transition-state theory on HSE06-D3(BJ)//r²SCAN+rVV10 run on hydroxylated (101) surface of α-cristobalite SiO₂, 4.9 OH nm⁻², all single silanols, reaction O-H* + PO(OMe)3 → O-PO(OMe)2* + MeOH (first ligand exchange), periodic surface cell, 1.63 nm² (remark: r2SCAN+rVV10 missed its lab check on barriers) finished: log10 k_ads→TS (k in s⁻¹) at 400 °C = -3.1
transition-state theory on rev-vdW-DF2//r²SCAN+rVV10 run on clean vicinal Si(001)-2×1 with rebonded SB steps, reaction SiH4(g) → SiH3* + H* (dissociative adsorption) at two neighbouring rebonded atoms at a step's foot (bare Si and bare Si), periodic surface cell, 4.73 nm² (remark: r2SCAN+rVV10 missed its lab check on barriers; the steps were kept buckled, though a level form with spins is lower in some methods) finished: log10 k_ads→TS (k in s⁻¹) at 800 °C = 11.0, log10 k_ads→TS (k in s⁻¹) at 1000 °C = 11.1
transition-state theory on HSE06-D3(BJ)//r²SCAN+rVV10 with a ωB97M-V cluster correction run on otherwise H-covered Si(001)-2×1, with its top three layers of Ge, reaction Cl* + H* → HCl(g) (recombinative desorption) at the two atoms of one dimer (Ge-Cl and Ge-H), periodic surface cell, 2.36 nm² (remark: r2SCAN+rVV10 missed its lab check on barriers; the products lie above the transition state) finished: log10 of k in 1/s for the activated step at a temperature of 400 °C = -1.4, log10 of k in 1/s for the activated step at a temperature of 600 °C = 1.9, log10 of k in 1/s for the activated step at a temperature of 800 °C = 4.0, log10 of k in 1/s for the activated step at a temperature of 1000 °C = 5.5